At the revTPSS level, the point defect P_Sb in SrYSb (I4/mmm) (10% P) shows a N(E) within ~0.4 eV of E_F of 1.024 states/eV per atom.
At the PET-OMat-S (machine-learned potential) level, the neutral point defect Mg_Ag (8-fold site) in Mg4Au2Ag3 (P-3m1) (36-atom cell, from the pure elements) shows a formation enthalpy of 0.22 eV.
According to HSE, the neutral point defect Ca_Ru in Ca3Ru4Ga4 (I-43m) (33-atom cell) has a N(E) within ~0.4 eV of E_F of 0.452 states/eV per atom.
At the r²SCAN level, the point defect Ni_Ir in LiSr3IrO6 (R-3c) (1 in 4) shows a N(E) within ~0.4 eV of E_F of 0.227 states/eV per atom, a DOS spin polarization near E_F of -96.83 %, a net spin magnetisation per cell of 7 Bohr magnetons and a maximum local spin moment of 1.138 Bohr magnetons.
According to HSE, Sr3CaAu2O4Cl2 (Pm) has a volume of 21.5 Å3/atom.
At the r²SCAN level, the neutral point defect Pd_Al (next to 6 Al, 2 Pd and 6 Ru) in Ru3PdAl4 (Pmmm) (32-atom cell, from the pure elements) shows a formation enthalpy of 2.59 eV.
According to PET-OMat-S (machine-learned potential), the neutral point defect Br_i in TlGeSbBr6 (P312) (27-atom cell, from the pure elements) has a formation enthalpy of 0.51 eV.
At the r²SCAN level, SrSiV2O8(10-10) surface (P-3) (4.6 Å film) shows a theoretical minimum vertical band gap of 2.375 eV.
According to r²SCAN, a slab cut parallel to the (010) plane of La6AgIn5 (about 8 Å thick ({110} on the underlying cubic axes)) has a work function φ of 3.46 eV.
At the GGA-PBEsol level, BaCu2Al (C2/m) shows a lattice parameter a of 7.447 Å, a b of 4.302 Å, a c-axis lattice parameter of 6.066 Å, a theoretical density of 5.457 g/cc, a mean nearest-neighbour distance of 2.640 Å and an average distance from Ba to its 14 nearest neighbors of 3.533 Å.
At the rSCAN level, Pb3SeTe2(010) surface (Pmmn) (12.7 Å film) shows a theoretical minimum vertical band gap of 1.319 eV.
At the DFT-LDA level, HfNbMn2 (P4/mmm) shows a N(E) within ~0.2 eV of E_F of 0.874 states/eV per atom, a Fermi-surface average of v_F of 3.525 10⁵ m/s and a maximum local spin moment of 0.001 Bohr magnetons.